At the harmonic transition-state theory on optB88-vdW//rev-vdW-DF2 level, RhCl(CO)$_{2}$* → RhCl(CO)* + CO* on Rh(211) precovered with 7.5 O atoms/nm² (lateral cell area: 1.07 nm²) (remark: the same calculation in rev-vdW-DF2 missed its lab check on clean surfaces' barriers; the layer rearranges into a higher form than its reference, and a lower one may exist; the barrier may be too high, as the path starts above the reactants' lowest state; may be too fast, as any rise to the separated fragments isn't counted) shows a log10(k$_{f}$/s⁻¹) at 200 °C of 7.6, a log10(k$_{f}$/s⁻¹) at 300 °C of 8.6 and a log10(k$_{f}$/s⁻¹) at 400 °C of 9.3. According to DFT-PBEsol, the band of the Si-H stretch of SiH bonded to Ge and two Si (one mode per cell) at the reacting site after the step SiHCl3(g) → SiCl3* + H* (at the two atoms of one dimer (bare Si and bare Ge)) on clean Si(001)-(2×1) surface (A$_{cell}$ = 2.4 nm²) (remark: not checked against measurements; the product may have lower forms; rough, from few k-points) has an IR intensity per cell summed over both in-plane directions of 8.6 km/mol. At the DFT-r2SCAN level, an In atom (bonded to 5 O; 2.72 Å from the defect) at interstitial H (charge +1; as a hydroxyl; nearest metals In at 2.6 Å, Ga at 2.6 Å, In at 2.7 Å, In at 3.1 Å and In at 3.2 Å) in amorphous 2:1:3 indium-gallium-zinc oxide (remark: such values missed their lab check, which had only other elements; a learned potential made the glass; includes a lasting rearrangement of the glass) shows a ¹¹⁵In quadrupole coupling C_Q (eQV_zz/h) of -148 MHz and a η (EFG) of 0.16. At the ωB97M-V//ωB97X-D3(BJ) level, the gas-phase abstraction by CH$_{3}$ from the ruthenium complex Ru(cymene)(chd), yielding Ru(cyclo[C(CH(CH$_{2}$)(CH$_{3}$))CHCHC(CH$_{3}$)CHCH])(chd) and CH$_{4}$ (chd: 1,3-cyclohexadiene, cymene: p-cymene) shows an Eckart tunnelling correction κ for the highest-energy TS at 100 °C of 13, an Eckart tunnelling correction κ for the highest-energy TS at 200 °C of 4.3, an Eckart tunnelling correction κ for the highest-energy TS at 300 °C of 2.6 and an Eckart tunnelling correction κ for the highest-energy TS at 400 °C of 2. According to LAK on r²SCAN geometries, an O atom (bonded to 1 In and 2 Ga; 3.49 Å from the defect) at interstitial H (charge -1; as H on metal; nearest metals Ga at 1.6 Å, In at 1.9 Å, Ga at 2.9 Å, In at 3.3 Å and Ga at 3.4 Å) in amorphous 2:3:1 indium-gallium-zinc oxide (remark: such values missed their lab check; a learned potential made the glass; usually not the lowest form at this charge; includes a lasting rearrangement of the glass) has a nuclear quadrupole coupling constant C_Q of ¹⁷O of 2.66 MHz. At the HSE06 (relaxed in HSE06) level, interstitial O in amorphous In-Ga oxide (In:Ga = 1:5) (at a site where it rests at charge 0 as a peroxide ion, with O bonded to Ga at 1.97 Å, Ga at 2.01 Å, and O bonded to Ga at 1.92 Å, Ga at 2.02 Å, Fermi level at the conduction band minimum, against ½O2) (remark: a learned potential made the glass; not checked against measurements, and a related check on crystals missed; one site in one model; includes a lasting rearrangement of the glass) shows a defect formation energy E^f[X^q] for q = -2 of -1.97 eV. At the optB88-vdW//rev-vdW-DF2 level, the reaction AlH* → Al* + H* on Al-terminated D023-ZrAl3(110) (remark: the same calculation in rev-vdW-DF2 missed its lab check) shows a forward barrier E$_{a}$,fwd, referenced to the adsorbed reactant of 0.36 eV. According to r²SCAN+rVV10, the reaction SiCl3* → SiCl2* + Cl* (further dissociation; following Si2Cl6 → SiCl3* + SiCl3*; the grafted Si is bonded to one Ge of the surface; SiCl3 = trichlorosilyl) on clean Ge(100)-p(2×2) with buckled dimers (lateral cell area of 1.28 nm²) has a change in zero-point energy on reaction of -0.01 eV. According to binary-encounter-Bethe (BEB) theory on G0W0 levels//ωB97X-D3(BJ), gaseous YH2(OH) (name: dihydrido(hydroxo)yttrium) (remark: not checked against measurements) has a total electron-impact ionization cross section at 70 eV of 8.24 Å², a total electron-impact ionization cross section at 100 eV of 7.86 Å², a total electron-impact ionization cross section at 200 eV of 6.14 Å², a total electron-impact ionization cross section at 500 eV of 3.59 Å² and a total electron-impact ionization cross section at 1000 eV of 2.18 Å². According to r²SCAN on HSE06 geometries, the W$_\text{Hf}$–Mg$_\text{Hf}$ center in monoclinic HfO$_{2}$ (space group P2$_{1}$/c, No. 14) (charge +1, spin 1/2, about C1 symmetry, nucleus: O with 1 Mg at 2.16 Å and 2 Hf at 2.17 to 2.24 Å, with the most spin) (remark: this charge is never the stable one; in a test radical the isotropic part was over 25% off the all-electron value) has a ¹⁷O Fermi contact term of -92.0 MHz and a ¹⁷O dipolar hyperfine coupling T (A∥ = a$_{iso}$ + 2T) of -118 MHz. At the r²SCAN ΔSCF level, an O atom (neighbours Ga at 1.87 Å (which has 4 O), In at 2.06 Å (7 O), In at 2.18 Å (6 O); 3.84 Å from the defect) at an O vacancy (charge 0; the missing O was bonded to 1 In and 2 Ga; nearest metals Ga at 1.5 Å, In at 1.5 Å, Ga at 2.5 Å, Ga at 3.3 Å and In at 3.4 Å) in amorphous In-Ga-O with In:Ga = 1:2 (remark: not checked against measurements; a learned potential made the glass) shows an O 1s binding energy relative to the average for oxygen in the defect-free film of 0.06 eV. According to HSE06 at r²SCAN's lattice, the C$_\text{i}$–As$_\text{Si}$ center in 4H-CSi (space group P6$_{3}$mc, No. 186) (4H, q = -1, C1 defect symmetry) has a length of the defect's C-C bond of 1.452 Å. According to rev-vdW-DF2, the reaction Al(C2H5)(Cp)* → Al(C2H5)* + (Cp)* on Al/Cu-terminated η2-CuAl(001) (axes b < c < a) has a d$_{TS}$(Al-C), breaking bond of 3.08 Å, an absolute value of the transition-state imaginary frequency, frozen slab of 23 cm^-1 and a ZPE correction to the forward barrier of 0.00 eV. At the DFT-r2SCAN level, H diffusion along the coincidence interface of Mo(110) with Ti-terminated TiN(111) (matched at 14:13 surface cells, rotated by 0.8°, TiN strained by 0.2% and -2.7%) (remark: this method missed its lab check; an idealized interface) shows an E$_{m}$(H_i) along [$\bar{1}$11] of 0.64 eV and an E$_{m}$(H_i) along [1$\bar{1}$2] of 0.64 eV. At the ωB97M-V//r²SCAN+rVV10 level, the ligand transfer F* + In(CH3)3 → CH3* + InF(CH3)2, which hands CH3 to a top Li atom (originally bonded to 5 F) on LiF(100) (1.18 nm² cell) (remark: r2SCAN+rVV10 missed its lab check on barriers; a higher saddle may lie on the way; no saddle was found; the ligand ends on another atom) shows a highest overall barrier between any state and a later state, with the desorption step counted of 3.05 eV. According to DFT-HSE06, Al on Ga's site next to Li on Ga's site in β-Ga2O3 (space group C2/m) (charge 0, spin 1, on the Ga site with 4 O at a mean 1.84 Å and the Ga site with 6 O at a mean 2.00 Å, about C1 symmetry, nucleus: Ga with 4 O at 1.81 to 1.90 Å, 4.69 Å from the atom with the most spin) (remark: the isotropic part lacks core polarization) has a principal value of A(⁶⁹Ga) closest to zero of -38.6 MHz, a ⁶⁹Ga principal hyperfine coupling constant (second largest in magnitude) of -40.1 MHz and a principal value of A(⁶⁹Ga) with the greatest magnitude of -41.1 MHz. At the r²SCAN+rVV10 level, (Mg, Zr) co-doped layered hexagonal AlN with 16.7% Mg and 16.7% Zr on the cation sites, layers held flat (epitaxially strained to the (0001) plane of the wurtzite phase at 0% biaxial strain, single Al$_{32}$Mg$_{8}$Zr$_{8}$N$_{48}$ SQS) shows a unit-cell volume per cation site of 20.69 Å³, a ratio of lattice constants c/a of 1.401 and an average biaxial film stress σ$_{f}$ (compressive negative) of -24.7 GPa. At the r²SCAN on HSE06 geometries level, the Zr$_\text{La}$–F$_\text{O}$ center in hexagonal La$_{2}$O$_{3}$ (charge -1, spin 1/2, on the O site with 6 La at a mean 2.73 Å, about C1 symmetry, nucleus: Zr with 5 O at 2.05 to 2.20 Å, part of the defect, 4.22 Å from the atom with the most spin) (remark: the cell is far too small for this state) shows a ⁹¹Zr nuclear quadrupole coupling constant (NQCC) of -71.8 MHz and an atomic spin population (Voronoi partitioning) of 0.005 electrons. According to ωB97M-V//ωB97X-D3(BJ), the gas-phase ion-pair formation e⁻ + MnCp(CO)(NCMe) → MnCp(NCMe)⁻ + CO⁺ + e⁻ (NCMe: acetonitrile) (remark: not checked against measurements; a ground state's spin is unsure; spin-contaminated) has a thermodynamic threshold (T = 0 K) of 14.29 eV. At the r²SCAN+rVV10 level, a surface Zn atom (bonded to 3 O, and to P of the adsorbate; 1.4 Å below the adsorbate-free surface's top heavy atom) beside intact adsorbed PH3 on hydroxylated wurtzite ZnO(0001), with 5.6 bridging OH per nm² (coverage 0.92 per nm²) (remark: the slab has an unscreened polarization field; a bond of the surface opens) shows a smallest bonded Zn–O distance of 1.93 Å, a longest Zn–O bond length of 1.94 Å and a Zn–P bond length to the adsorbate of 2.44 Å. According to DFT-r2SCAN, a single O vacancy in the near-interface region of an amorphous Al$_{2}$O$_{3}$/($\bar{2}$01)-oriented β-Ga$_{2}$O$_{3}$ structure (5.0 Å into the a-Al$_{2}$O$_{3}$ from interface 1) (remark: one site in one model; one charge is only metastable; the same calculation in HSE06 missed its lab check) has an ε(+1/0) − E$_{VBM}$(β-Ga$_{2}$O$_{3}$) of 3.29 eV. According to DFT-PBEsol, B$_\text{i}$ migration in fluorite CaF$_{2}$ (path: the lowest for long-range travel, charge -1) (remark: a rival form or path lies close; not checked against measurements) has a ΔV$_{m}$ (> 0 if the migration barrier rises under compression) of -0.4 Å³. At the BEEF-vdW on rev-vdW-DF2 geometries level, an ordered monolayer of the phosphonic acid C12H27O3P (R-PO(OH)2 → RPO3H* + H*, R = dodecyl, H* on a surface anion) on bare AlN(10$\bar{1}$0) surface (coverage 4.32 molecules nm⁻², 2 per surface cell) (remark: this kind of calculation missed its lab check; such changes were mostly too negative; protons moved, so the layer isn't quite the equation's product; the molecules pull a cation off the surface, and may etch it) shows a vacuum level shift ΔE$_{vac}$ on coating, excluding band bending of -0.60 eV. At the harmonic transition-state theory on r²SCAN+rVV10//rev-vdW-DF2 level, the reaction Ni(acac)2* → Ni(acac)* + acac* on Al/Ni-terminated NiAl(110) precovered with 21.9 Ni per nm² (1.64 nm² cell, acac: acetylacetonate) (remark: the same calculation in rev-vdW-DF2 missed its lab check on clean surfaces' barriers; may include the slab's own magnetism; the program warned about an electronic state; only an estimate, as no saddle converged; may be too fast, as any rise to the separated fragments isn't counted) shows a log10(k$_{f}$/s⁻¹) at 200 °C of 11.0, a log10(k$_{f}$/s⁻¹) at 300 °C of 11.6 and a log10(k$_{f}$/s⁻¹) at 400 °C of 12.0. According to harmonic transition-state theory on r²SCAN+rVV10//rev-vdW-DF2, the reaction CHCHCHCHCH* → CHCHCHCHC* + H* on Al/Ru-terminated RuAl(110) (remark: the same calculation in rev-vdW-DF2 missed its lab check on barriers; the slab's lower magnetic state isn't used) has a log10(k$_{f}$/s⁻¹) at 200 °C of 12.3, a log10(k$_{f}$/s⁻¹) at 300 °C of 12.6, a log10(k$_{f}$/s⁻¹) at 400 °C of 12.8 and a log10 of the reverse rate coefficient in s⁻¹ per surface site at 300 °C, for unit coverages of the reacting species of 6.2. At the DFT-r2SCAN level, vacancy-mediated migration of niobium in MoN (space group Pnma, No. 62) (on the Mo site, paired with a V_Mo, axes b < c < a) (remark: this method missed its lab check; the perfect host can distort, which makes this less sure) shows an activation energy for diffusion with a frozen-in vacancy concentration of 2.65 eV. At the LAK on r²SCAN geometries level, an O atom (neighbours In at 2.16 Å (which has 6 O), In at 2.20 Å (4 O), In at 2.30 Å (6 O), In at 2.32 Å (6 O); 3.62 Å from the defect) at an O vacancy holding one H (charge 0; as H on metal; the missing O was bonded to 3 In and 1 Zn; nearest metals In at 2.0 Å, In at 2.1 Å, In at 2.4 Å, Zn at 2.5 Å and Zn at 3.5 Å) in amorphous In-Ga-Zn oxide (In:Ga:Zn = 2:1:1) (remark: a learned potential made the glass; it may ionize in a larger cell; this form is never the stable one in HSE06) shows an atomic s spin population ρ$_{s}$ in the PAW sphere of 0.008 electrons and a l = 1 projected spin population in the atom's PAW augmentation sphere of 0.057 electrons. According to PBEsol ΔSCF on r²SCAN+rVV10 geometries, a surface Si atom (bonded to 2 Si and 3 Ti, and to S of the adsorbate; 0.1 Å below the adsorbate-free surface's top heavy atom) beside adsorbed atomic S on pristine C54 TiSi$_{2}$(001) (surface coverage 0.64 nm⁻²) (remark: its lab check passed, but had no case like this; the thin slab distorts; the surface is metastable, as it has a lower form) has a binding energy of the Si 2p3/2 photoemission line (zero at the Fermi level, calibrated using one measured line) of 99.77 eV and a Si 2p3/2 core-level shift with respect to the substrate line of 0.61 eV. According to ωB97X-D3(BJ), gaseous MgCp(OSiMe3)⁻ (doublet, anion of: (cyclopentadienyl)(trimethylsiloxo)magnesium) has a ZPE of 5.396 eV. According to rev-vdW-DF2, dissociation of adsorbed SiH$_{2}$Cl$_{2}$ into SiHCl$_{2}$* and H* on Si-terminated TaSi$_{2}$(10$\bar{1}$2) bearing 3.9 N(CH$_{3}$)$_{2}$ per nm² (lateral cell area: 1.53 nm²) (remark: not checked against measurements; an adsorbed state may be short-lived; it may split as it lands; the layer rearranges into a higher form than its reference, and a lower one may exist; the surface itself rearranges) has a reaction energy for separately adsorbed reactants and products of -0.18 eV. At the DD-RSH-CAM level, Pd on Al's site in zinc-blende AlP (space group F-43m) shows a zero-phonon line for electron capture in charge state 0 of 1.31 eV, an E$_{rel}$ (e⁻ capture at q = 0) of 0.26 eV, a mean phonon energy ħω for electron capture at q = 0 of 39 meV, a lower limit on the Huang–Rhys factor for electron capture by a center of charge 0 of 6.8, a configuration-coordinate crossing-point barrier for electron capture by the 0 charge state of 1.04 eV and a PL band maximum ħω_max for radiative capture of a CBM electron in charge state 0 of 1.05 eV. At the r²SCAN ΔSCF on r²SCAN+rVV10 geometries level, a surface Ta atom (bonded to H and 3 N, and to Si of the adsorbate; level with the adsorbate-free surface's top heavy atom) beside reacted SiMe3(NMe2) (split into C4H12NSi (on Ta), CH2 (on Ta) and H (on Ta)) on bare θ-TaN(0001), ending in Ta (coverage 1.12 per nm²) (remark: its lab check passed, but had no case like this; the surface is metastable, as it has a lower form; its calibration, in a metal, may not carry over; other products may be lower) shows a binding energy of the Ta 4f7/2 photoemission line (zero at the Fermi level, calibrated using one measured line) of 22.61 eV.